Q: What does r2SCAN+rVV10 on r2SCAN geometries give for decohesion at a (111) layer of phosphorus atoms substituting for silicon in Si in Fd-3m (Γ_P = 3.9 nm⁻² (1 per 2 primitive 2D cells), cell charge q = 0, cleaved between atomic planes spaced by 2.36 Å) (remark: not checked against measurements; may depend on the slab's thickness; less certain, as the guest may lift the face's reconstruction)?
A: The segregation energy per P atom from the bulk to the relaxed fracture surface (negative for an embrittler) is -1.50 eV, the relaxed (W_sep − W_sep,pure)/W_sep,pure is -28.3 % and the Griffith work of fracture after relaxation (both fracture surfaces together) is 2.36 J/m^2.